Calculated properties

1. CaAg5Zn2 (space group Immm): r²SCAN electrons per atom (filled shells, Ag 4d) 9.9, band centre from the Fermi level (filled shells, Ag 4d) -4.98 eV, electrons per atom (filled shells, Zn 3d) 10, band centre from the Fermi level (filled shells, Zn 3d) -7.68 eV
2. La2Zn3InAl4 (space group P-4m2): r²SCAN electrons per atom (filled shells, In 5s) 1.0, band centre from the Fermi level (filled shells, In 5s) -6.76 eV, electrons per atom (filled shells, In 5p) 2.4, band centre from the Fermi level (filled shells, In 5p) -3.53 eV, electrons per atom (filled shells, Al 3p) 2.5, band centre from the Fermi level (filled shells, Al 3p) -2.92 eV
3. La2Cu4Ga3Ge (space group P-4m2): r²SCAN electrons per atom (filled shells, Ge 4p) 3.0, band centre from the Fermi level (filled shells, Ge 4p) -3.13 eV
4. La11Ni4Si6 (space group C2/m): r²SCAN electrons per atom (filled shells, La 5d) 2.2, band centre from the Fermi level (filled shells, La 5d) -1.80 eV, electrons per atom (filled shells, La 4f) 0.2, band centre from the Fermi level (filled shells, La 4f) -1.33 eV, electrons per atom (filled shells, Ni 3d) 8.8, band centre from the Fermi level (filled shells, Ni 3d) -1.87 eV
5. UPb (space group I41/amd): r²SCAN electrons per atom (filled shells, Pb 6p) 2.5, band centre from the Fermi level (filled shells, Pb 6p) -2.04 eV
6. MnCoRuAl (space group F-43m): r²SCAN electrons per atom (filled shells, Al 3p) 2.4, band centre from the Fermi level (filled shells, Al 3p) -3.49 eV
7. Tl3Ce2MnS6 (space group C2/m): r2SCAN+rVV10 electrons per atom (filled shells, Mn 3d) 5.3, band centre from the Fermi level (filled shells, Mn 3d) -3.07 eV, electrons per atom (filled shells, S 3p) 4.6, band centre from the Fermi level (filled shells, S 3p) -2.67 eV
8. Zr3PtGa3 (space group C2/m): r²SCAN electrons per atom (filled shells, Zr 4d) 3.0, band centre from the Fermi level (filled shells, Zr 4d) -1.85 eV, electrons per atom (filled shells, Pt 5d) 8.8, band centre from the Fermi level (filled shells, Pt 5d) -4.04 eV, electrons per atom (filled shells, Ga 4s) 1.1, band centre from the Fermi level (filled shells, Ga 4s) -6.81 eV
9. LiTl3Cl6 (space group P21/c): r2SCAN+rVV10 electrons per atom (filled shells, Tl 6s) 1.6, band centre from the valence band top (filled shells, Tl 6s) -3.22 eV, electrons per atom (filled shells, Tl 6p) 0.9, electrons per atom (filled shells, Cl 3p) 5.5, band centre from the valence band top (filled shells, Cl 3p) -1.69 eV
10. LiSrY2(BO3)3 (space group P321): r²SCAN electrons per atom (filled shells, Y 4d) 1.1, band centre from the valence band top (filled shells, Y 4d) -2.98 eV, electrons per atom (filled shells, B 2p) 1.0, band centre from the valence band top (filled shells, B 2p) -4.01 eV, electrons per atom (filled shells, O 2p) 5.0, band centre from the valence band top (filled shells, O 2p) -2.40 eV
11. ZrNi2In5 (space group I4/mmm): r²SCAN electrons per atom (filled shells, In 5p) 2.2, band centre from the Fermi level (filled shells, In 5p) -3.80 eV
12. Cu2AuF8 (space group P-1): r2SCAN+U+rVV10 electrons per atom (filled shells, Cu 3d) 8.9, band centre from the Fermi level (filled shells, Cu 3d) -4.58 eV, electrons per atom (filled shells, Au 5d) 8.6, band centre from the Fermi level (filled shells, Au 5d) -3.51 eV, electrons per atom (filled shells, F 2p) 5.6, band centre from the Fermi level (filled shells, F 2p) -3.66 eV
13. MgInSn (space group P2/m): r²SCAN electrons per atom (filled shells, Sn 5p) 2.9, band centre from the Fermi level (filled shells, Sn 5p) -2.90 eV
14. Mg7In12Ga (space group R-3): r²SCAN electrons per atom (filled shells, In 5s) 1.4, band centre from the Fermi level (filled shells, In 5s) -5.06 eV, electrons per atom (filled shells, In 5p) 2.2, band centre from the Fermi level (filled shells, In 5p) -3.20 eV, electrons per atom (filled shells, Ga 4s) 1.6, band centre from the Fermi level (filled shells, Ga 4s) -5.68 eV
15. Ag3Au6Zn (space group P21/m): r²SCAN electrons per atom (filled shells, Ag 4d) 9.9, band centre from the Fermi level (filled shells, Ag 4d) -4.63 eV, electrons per atom (filled shells, Au 5d) 9.8, band centre from the Fermi level (filled shells, Au 5d) -4.52 eV, electrons per atom (filled shells, Zn 3d) 10, band centre from the Fermi level (filled shells, Zn 3d) -7.81 eV
16. C14H12AgN3O5 (space group P-1): r2SCAN+rVV10 electrons per atom (filled shells, Ag 4d) 9.9, band centre from the valence band top (filled shells, Ag 4d) -1.58 eV, electrons per atom (filled shells, C 2p) 2.6, band centre from the valence band top (filled shells, C 2p) -5.39 eV, electrons per atom (filled shells, O 2p) 4.3, band centre from the valence band top (filled shells, O 2p) -4.19 eV